With RPA+rSE@PBEsol//r2SCAN+rVV10, we obtain for AlMe2Cl adsorbed on dried amorphous SiO2, with strained, exposed Si and 1.4 free OH per nm² (molecular adsorption, coverage 0.69 nm⁻²) (remark: not checked against measurements; one small patch, and a learned potential made the glass; counts from the monomer, though the vapour can be largely dimers; the surface is metastable, as it has a lower form; at best metastable, as a reacted form is lower in r2SCAN+rVV10) an adsorption energy E_ads (negative = exothermic) of -1.71 eV.
Calculations on H_i defect in amorphous In-Zn oxide, cation ratio In:Zn = 5:1 (mean across sites) with HSE06 (relaxed in HSE06) (remark: a learned potential made the glass; not checked against measurements; the RPA puts such levels lower in energy) yield a depth of the (+1/-1) level below the conduction band edge with only the hydride included in charge state -1 of -1.36 eV.
Calculations on the process InClBr(g) + e⁻ → InBr(g) + Cl⁺(g) + 2e⁻ with CCSD(T)//ωB97X-D3(BJ) (remark: not checked against measurements) yield a reaction threshold energy from thermochemistry at 0 K of 14.73 eV.
With r2SCAN+rVV10, we obtain for the reaction HfCp(OMe)3 → C8H13HfO3* + H* (by C-H scission; HfCp(OMe)3 = (cyclopentadienyl)trimethoxohafnium) at a full inhibitor layer of acetic acid (bound by AcOH → C2H3O2* + ½ H2; 7.6 per nm²), less one molecule per cell, on bare Ru(0001) surface (in-plane cell area 1.57 nm²) (remark: not checked against measurements) an apparent barrier (transition state vs. separated reactants) of 0.68 eV, an activation barrier from the adsorbed state of 1.55 eV, a transition-state destabilization by the inhibitor (positive if raised), inhibited minus uninhibited surface at their respective best sites of 3.16 eV and a final-state energy with products adsorbed, relative to reactants at infinite separation of 0.23 eV.
With r2SCAN ΔSCF, we obtain for interstitial Ir (Ir(i)) in monoclinic HfO2 (P2_1/c) (charge +3, atom: Ir with 6 O at 2.03 to 2.17 Å and 2 Hf at 2.60 Å, part of the defect) (remark: such values missed their lab check, which had only other elements; the frozen core may make Ir's shifts too large) an Ir 4f core-level binding energy shift relative to substitutional Ir on the Hf site in charge state -1 of 2.04 eV, an initial-state Ir 4f binding-energy shift with respect to the Ir_Hf defect with charge -1 of 2.32 eV and an Ir 4f XPS shift due to final-state effects (referenced to iridium substituting for hafnium in the -1 charge state) of -0.28 eV.
Calculations on interstitial H in amorphous Ga2O3 (charge +1, as a hydroxyl whose O is bonded to Ga at 1.89 Å, Ga at 1.99 Å, with the next O 1.97 Å from H) with r2SCAN (remark: a learned potential made the glass; this method's wavenumbers just missed their lab check) yield an O-H stretching frequency in the harmonic approximation of 3381 1/cm, a d(O–H) of 0.985 Å and a H Bader charge of 0.63 e.
Calculations on an extra Cd atom in fluorosilicate glass (SiOF) with 7% F (Fermi level at mid-gap) with PBEsol on r2SCAN geometries (remark: not checked against measurements; the glass is a bond-switching model; no lower charge was tried) yield an equilibrium charge state of 0.00 e.
With HSE06 ΔSCF on r2SCAN geometries, we obtain for an In atom (neighbours O at 1.98, 2.26, 2.35, 2.39 and 2.51 Å; H at 1.79 Å; nearest metal Ga at 3.10 Å; 1.79 Å from the defect) at an O vacancy holding two H (charge +2; as one H on metal and a hydroxyl; the missing O was bonded to 3 In and 1 Zn; nearest metals In at 2.0 Å, In at 2.3 Å, In at 2.4 Å, Zn at 2.4 Å and Zn at 3.0 Å) in amorphous InGaZnO4 (a-InGaZnO4) (remark: not checked against measurements; a learned potential made the glass; without the cell's charged background, about 0.2 eV higher per unit of positive charge) an In 3d core-level binding energy shift relative to the In average in the defect-free film of 0.48 eV.
With r2SCAN+rVV10, we obtain for a surface N atom (bonded to 3 Ti, and to Si of the adsorbate; 0.1 Å above the adsorbate-free surface's top heavy atom) beside the adsorbed product of the step N-H* + SiMe3(NMe2) → N-SiMe3* + HNMe2 on (111)-oriented TiN with one NH on every N site of the next growth layer (at a coverage of 1.08/nm²) (remark: an idealized termination; the product may have lower forms) an interatomic distance between bonded N and Ti atoms of 2.08 Å and a length of the N-Si bond to the adsorbed species of 1.74 Å.
With r2SCAN, we obtain for interstitial Zn (Zn(i)) in Si (spin magnetic moments of 1 and 0 μB in charge states +1 and 0, respectively) a mass-weighted lattice relaxation ΔQ between the +1 and 0 charge states of 0.26 amu^½ Å and a maximum atomic displacement between charge states +1 and 0 of 0.01 Å.
Calculations on the Σ43 (335)[1-10] symmetric tilt grain boundary in rock-salt TaC with r2SCAN (remark: not checked against measurements) yield an ideal work of separation referenced to relaxed pristine surfaces of 5.03 J/m2 and a work of cohesion of the perfect crystal across the grain-boundary planes of 7.21 J/m2.
Calculations on the splitting of an adsorbed NHNH molecule into 2 NH adspecies on W(110) with r2SCAN+rVV10//rev-vdW-DF2 (remark: not checked against measurements) yield a ΔEr (each adsorbed species calculated separately) of -2.78 eV.